compound, space group, system, method, remark, result
dissociation of adsorbed Al(CH₃)₂Br into adsorbed Al(CH₃)₂ and an adsorbed Br atom on Al-terminated γ-TiAl(110), -, -, harmonic transition-state theory on optB88-vdW//rev-vdW-DF2, the same calculation in rev-vdW-DF2 missed its lab check on barriers; a lower minimum than the products' lies just after the saddle, "log10 kb (s⁻¹ per site, unit coverages) at 300 °C 12.8"
IrSi, Pnma, "N migration by the interstitial mechanism, at the highest saddle for diffusion in three dimensions, N next to 1 Si and 1 Ir, host Si displaced off the lattice sites", r2SCAN, "rough, from a coarse k-mesh", Ω_rel 10.0 Å3
Si(111) terminated with one H per outermost Si atom, -, "etch step Cl2(g) → Cl (on a further Si) + Cl (on its neighbour Si), with the surface's Si-Si and Si-Si and Si-H parted (the first reaction of Cl2 near the Si-Si back bond of (*Si)3SiH), surface unit cell of 1.15 nm²", r2SCAN+rVV10, not checked against measurements, "pre-reaction adsorption energy, negative for a bound state -0.23 eV; energy change from the separated reactants to the product -1.04 eV"
a parallel bilayer of WSe2 sliding from AbA BcB to AbA CaC stacking, -, "at +4% biaxial strain, sites lettered from the bottom, anions in capitals", rev-vdW-DF2, the same calculation in r2SCAN+rVV10 missed its lab check; sensitive to the choice of valence shells, shear DW width (FK model) 3.47 nm
intermetallic CaZn₂Al₂, "I4/mmm, no. 139", -, r2SCAN, not checked against measurements, "ρ₀λ product along a (constant mean free path approximation) 11.4 ×10⁻¹⁶ Ω m²; c-axis ρ₀λ figure of merit in the constant-mean-free-path approximation 12.6 ×10⁻¹⁶ Ω m²; directionally averaged resistivity–mean free path product, constant-λ approximation 11.8 ×10⁻¹⁶ Ω m²"
reaction NH₂* → NH* + H* on Ir(111) precovered with 7.8 NH per nm², -, 1.03 nm² surface supercell, optB88-vdW//rev-vdW-DF2, "the same calculation in rev-vdW-DF2 missed its lab check on clean surfaces' barriers; the barrier may be far too high, as the path may not begin at the reactant's lowest pose; the layer rearranges into a higher form than its reference, and a lower one may exist; the barrier may be too low, as DFT didn't follow the whole path", "forward activation barrier from the adsorbed reactant 1.79 eV; activation barrier for the back reaction starting from separately adsorbed products 1.30 eV; transition-state destabilisation relative to the clean surface, both energies referenced to the gas (positive = less stable) 1.32 eV"
Mn_Sc substitution at the Σ5 (210)[001] STGB in Cu3Au-type Al₃Sc, -, 0.89 at/nm² of solute, LDA + Landauer transport, the same calculation in r2SCAN missed its lab check on pure metals' clean boundaries; what a magnetic solute adds depends strongly on the functional; may not be converged, additional specific resistance due to the solute 0.18 fΩ m²; areal resistance 1.66 fΩ m²; mean electron reflection probability 49.0 %; area-normalized Landauer conductance 0.2944 ×10¹⁵ S/m²
bixbyite diindium trioxide, -, "sodium interstitial defect (Naᵢ), optimal growth conditions for doping, Na at -1.35 eV on a chemical-potential scale where the pure element is 0", r2SCAN with HSE06 band edges, a lower state may be missing; not checked against measurements, E_form at the VBM (q = +1) -0.95 eV; defect formation energy E^f for a mid-gap Fermi level 0.35 eV
β-trisilicon tetranitride, "P6₃/m, no. 176", "magnesium dopant on a silicon site (Mg_Si), direction-averaged, q = -2, n_def = 1e20 cm⁻³, carrier-phonon scattering not included", r2SCAN + T-matrix and Boltzmann transport, this method missed its lab check on dopants that give free carriers; the defect's scattering is probably a little low; this method makes the pure crystal's conductivity far too high, lattice thermal conductivity κL at 300 K including only the force-constant perturbation of the defect 104 W m⁻¹ K⁻¹
a-HfO₂ (6.7 OH/nm²), -, "reaction O-[C5H13O2Si]* + Hf(OtBu)4 → O-Hf(OtBu)3* + [C5H13O2Si]OtBu* (Hf(OtBu)4 = tetrakis(tert-butoxo)hafnium) at a full inhibitor layer of trimethoxy(propyl)silane (bound by Si(nPr)(OMe)3 + H* → SiC5H13O2* + CH4O; 2.5 per nm²), less one molecule per cell,, 1.19 nm² surface unit cell", ωB97M-V//r2SCAN+rVV10, not checked against measurements; an unconfirmed saddle; one patch of a glass that a learned potential made, apparent barrier (transition state vs. separated reactants) 0.11 eV
gaseous AlH(tBu), -, name: (tert-butyl)hydridoaluminium, binary-encounter-Bethe (BEB) theory on Hartree-Fock orbitals with an ωB97M-V threshold, not checked against measurements, 50 eV total electron ionisation (EI) cross-section 14.4 Å²; 70 eV total electron ionisation (EI) cross-section 14.8 Å²; 100 eV total electron ionisation (EI) cross-section 14.1 Å²; 200 eV total electron ionisation (EI) cross-section 10.8 Å²; 500 eV total electron ionisation (EI) cross-section 6.15 Å²; 1000 eV total electron ionisation (EI) cross-section 3.68 Å²
dihafnium silicide, "I4/mcm, no. 140", vacancy on the hafnium sublattice (V_Hf), r2SCAN, this method missed its lab check on diffusion in compounds, "Em in the basal plane 1.94 eV; activation energy for diffusion in the basal plane (formation + migration), stoichiometric crystal at 300 °C 5.98 eV; Em along c 1.94 eV; activation enthalpy for diffusion parallel to c, ΔHf + ΔHm, at stoichiometry and 300 °C 5.98 eV"
hafnium zirconate, "Pc, no. 7", "hydrogen-carbon pair (Hᵢ–C_O), ordered phase of the alloy, minimum-energy defect configuration at each q", r2SCAN, not checked against measurements, "Ω_rel for q = -1 with EF at the valence-band maximum 7.4 Å3; relaxation volume at charge -1, Fermi level at the bottom of the conduction band 5.3 Å3; dΔE_f/dε for (001) in-plane biaxial strain (positive in tension), q = -1, εF = 0 at the VBM -99 meV/%; formation energy change per unit tensile strain under [100] uniaxial stress, q = -1, EF at the valence band maximum -17 meV/%"
gas-phase dissociation TiF3(NMe2)⁺ → TiF2(NMe2) + F⁺, -, -, ωB97M-V//ωB97X-D3(BJ), not checked against measurements, dissociation energy at 0 K 14.36 eV
Al(CH₃CH(CH₃)O)* → Al* + CH₃CH(CH₃)O* on Al-terminated Al₃Ti(110), -, -, optB88-vdW//rev-vdW-DF2, this method puts whole depositions too far uphill, ΔE of reaction with adsorbates at infinite separation -0.09 eV
a-Ta₂O₅ (4.7 OH/nm²), -, "reaction O-H* + Ru(tmm)(CO)3 → O-Ru(CO)3(tmm·H)* (Ru(tmm)(CO)3 = tricarbonyl(trimethylenemethane)ruthenium) at a full inhibitor layer of butanethiol (bound by BuSH + OH* → C4H9S* + H2O; 3.1 per nm²), less one molecule per cell,, 1.27 nm² surface unit cell", ωB97M-V//r2SCAN+rVV10, not checked against measurements; an unconfirmed saddle; one patch of a glass that a learned potential made; the slab has a lower form, "apparent barrier (transition state vs. separated reactants) -0.09 eV; activation barrier from the adsorbed state 0.96 eV; shift of the transition-state energy by the inhibitor, inhibited less uninhibited surface, each at its best site -0.33 eV"
gas-phase dissociation AsH2(OtBu) → AsH(OtBu) + H, -, -, B2GP-PLYP-D3(BJ)//ωB97X-D3(BJ), not checked against measurements, "bond strength (BDE, 0 K) 2.81 eV"
"InCp adsorbed on hydroxylated β-Ga2O3(010), with 5.8 terminal OH and 5.8 bridging OH per nm²", -, "molecular adsorption, coverage 0.73 nm⁻²", r2SCAN+rVV10, -, "substrate deformation energy E_def,sub 0.12 eV; adsorbate strain energy (distortion/interaction analysis) 0.02 eV; interaction term of the adsorption energy, with adsorbate and surface in their deformed geometries -0.93 eV; adsorption energy contribution from nonlocal vdW correlation -0.42 eV"
formation of the PtF₃⁺/F⁻ ion pair in electron collisions with free PtF₄ molecules, -, -, PBE0-D3(BJ)//ωB97X-D3(BJ), not checked against measurements; a ground state's spin is unsure, thermodynamic energy threshold E_thr at 0 K 11.35 eV
gas-phase ion-pair formation e⁻ + AlMe2(SiMe3) → AlMe2⁺ + SiMe3⁻ + e⁻, -, -, ωB97M-V//ωB97X-D3(BJ), not checked against measurements, thermodynamic energy threshold E_thr at 0 K 8.10 eV
"hydroxylated wurtzite ZnO(10-10), with 3.0 terminal OH, 3.0 bridging OH and 3.0 H2O per nm²", -, "band of the O-H stretch of hydrogen-bonded OH bonded to three Zn (4 modes per cell), 1.3 nm² cell", PBEsol, not checked against measurements, infrared intensity per cell for polarization perpendicular to the surface 260 km/mol
gold dialuminide, "Fm-3m, no. 225", "one N atom captured by the Au monovacancy, nearest neighbors of N: 4 Al", r2SCAN, "rough, from a coarse k-mesh", Ω_rel -8.5 Å3
an adatom of Sb on free-standing monolayer 2H-WS2, -, -, rev-vdW-DF2, not checked against measurements, binding energy of the free neutral atom to the sheet (positive if bound) 0.29 eV
Mg at the Cu(111)/α-Al₂O₃(0001) coincidence interface with Al-terminated α-Al₂O₃, -, "solute coverage 1 atom per 0.72 nm², 13:4 coincidence cell, 13.9° rotation, Al₂O₃ strained -4.2% and -4.2%", r2SCAN, "not checked against measurements; an idealized interface, with no sites tried inside the Al2O3; the cell's two interfaces act on each other across the thin layer; the fracture surfaces are metastable", "surface segregation energy E_seg^surf relative to substitution in bulk Cu, solute on the Cu fracture surface (negative if bound) -0.88 eV"